DFT-LDA run on monoclinic NiAl₂ in C2/m finished: theoretical band gap = 0.00 eV
vdW-DF3-opt2 run on YScAg4 in P4/mmm (remark: doubtful: it includes the strain energy of another functional's geometry) finished: energy of formation = -0.34 eV per atom
HSE06 hybrid DFT run on Ti2Ge in I4/mcm, In substituting for Ge, 1 in 8 finished: substitution energy = 2.45 eV
r2SCAN+rVV10 run on hexagonal Y₃Rh₂NiIn₃ in P-62m finished: density of states within about 0.2 eV of the Fermi level = 0.589 states/eV per atom
r2SCAN meta-GGA run on LaAgSb2 in P4/nmm, neutral B interstitial, 32-atom cell finished: largest shift of a host atom = 0.086 Å
GGA-PBEsol run on Mg₂Eu, slab model of the (10-10) surface, about 11 Å thick, with Ca for the outermost Eu finished: mean distance to the nearest neighbour = 3.211 Å, height between the outermost atoms = 8.998 Å, distance from a replaced site to the nearest atom of the rest of the film = 3.490 Å
r2SCAN meta-GGA run on tetragonal Sr₂FeO₃F in I4mm, neutral Sr vacancy (next to 4 F and 5 O), 28-atom cell, from the pure elements finished: defect formation energy = 6.76 eV
PBEsol+D3(BJ)-ATM run on ScAlO3 perovskite in Pnma, Se substituting for O (site 2 of 2), 1 in 24 finished: substitution energy = 7.41 eV
r2SCAN meta-GGA run on Mn3Sn in P63/mmc, Y substituting for Sn, 1 in 6 (remark: doubtful: the cell isn't fully relaxed) finished: density of states within about 0.4 eV of the Fermi level = 0.721 states/eV per atom, spin polarisation near the Fermi level = -45.19 %, net spin moment of the cell = 65.32 μB, largest spin moment on one atom = 3.748 μB
GGA-PBEsol run on cubic UAs(110) surface in Pm-3m, 9.8 Å film finished: density of states within about 0.2 eV of the Fermi level = 2.506 states/eV per atom, spin polarisation near the Fermi level = 83.46 %
HSE06 hybrid DFT run on tetragonal RhPt₂Cu₅ in I4/mmm, neutral antisite Rh on the Cu sublattice (next to 6 Cu, 4 Pt and 2 Rh), 32-atom cell, from the pure elements (remark: doubtful: it includes the strain energy of another functional's geometry) finished: defect formation energy = 0.09 eV
HSE12s run on tetragonal Cu₅AlP in P4/mmm, neutral Cu vacancy (12-fold site), 28-atom cell finished: density of states within about 0.4 eV of the Fermi level = 0.261 states/eV per atom
r2SCAN-L run on orthorhombic GaSF in Pnnm, atomically thin sheet, 4 layers finished: electron affinity = 4.93 eV
DFT-LDA run on Co2Sb3 in R-3c, neutral N interstitial, 30-atom cell (remark: doubtful: the average over energy may be far from the value at the Fermi level itself, and can even change the other way) finished: density of states within about 0.4 eV of the Fermi level = 0.677 states/eV per atom
AM05 run on Rh3Ga in Pm-3m, (111) surface, 13.1 Å film finished: density of states within about 0.2 eV of the Fermi level = 1.327 states/eV per atom
r2SCAN meta-GGA run on triclinic ordered Ga₀.₅Al₀.₅As₀.₁₂₅Sb₀.₈₇₅ in P1, neutral Al vacancy (site 3 of 4), 32-atom cell finished: mean outward shift of the defect site's first shell of neighbours = -0.273 Å, largest shift of a host atom = 0.353 Å